First-principles data

Q: What does HSE06 give for PrEr3S6 (space group P21/m) (remark: 4f moments left out)?
A: The magnetic moment is 0.00 μB per atom.

Q: What does r2SCAN give for MnCo3Ge2 (space group P-3m1)?
A: The volume is 11.7 Å³ per atom.

Task: estimate the HSE06 result for Al4HfO8 (space group C2/m).
Answer: calculated band gap 5.51 eV

Task: estimate the r2SCAN result for NbCuSi (space group P4/nmm).
Answer: volume 13.9 Å³ per atom

Task: estimate the G0W0 from r2SCAN (with r2SCAN's spin-orbit coupling added) result for Cd5TeSe4 (space group I-4).
Answer: calculated least direct gap by G0W0 with spin-orbit coupling 1.50 eV and calculated excess of the least direct gap over the band gap by G0W0 with spin-orbit coupling 0.00 eV

Task: estimate the r2SCAN result for Cu2SiS3 (space group Cmc21).
Answer: shear modulus 40 GPa and Young's modulus 104 GPa

Task: estimate the spin-polarised G0W0 from r2SCAN result for ZnMo2O4 (space group Fd-3m) (start: r²SCAN).
Answer: margin from the conduction edge up to the lowest empty d level by G0W0 from r2SCAN 0.00 eV

In experiments on NaAsS2 (P21/c), the density is 2.86 g/cm³ (monoclinic, directly measured density).
Task: estimate the derived from the RPA on the volume (on PBEsol's orbitals) result for NaAsS2 (space group P21/c).
Answer: density by the RPA 2.92 g/cm³

Q: What does r2SCAN give for HfNb2H4 (space group I41/a)?
A: The bulk modulus is 169 GPa.

Q: What does r2SCAN give for Ag2MgSiSe2S2 (space group C2)?
A: The shear modulus is 16 GPa and the Young's modulus is 45 GPa.

Task: estimate the r2SCAN+U+rVV10 result for Y2Ga2SnGe2O12 (space group P-1) (no spin).
Answer: shear modulus 51.2 GPa and Young's modulus 133 GPa

Q: What does r2SCAN give for In2Ir2O7 (space group Fd-3m)?
A: The largest atomic moment is 0.47 μB, the magnetisation is 0.19 T, the size of the spin polarisation at Fermi level is 100 % and the lead of parallel spins over the best other order is 21 meV per magnetic atom.

Task: estimate the r2SCAN result for a (01-11) slab of Ba4Ir2O9 (space group P321).
Answer: surface energy 0.87 J/m²

Task: estimate the the RPA on formation and cohesion (on r2SCAN's orbitals) result for fluorite-type PtIn2.
Answer: cohesive energy by the RPA 4.05 eV per atom

Task: estimate the r2SCAN result for V6Mo5Ir (space group Immm).
Answer: calculated band gap 0.00 eV

Task: estimate the r2SCAN+rVV10 result for RbAg2Cl3 (space group Cmcm).
Answer: formation energy -1.15 eV per atom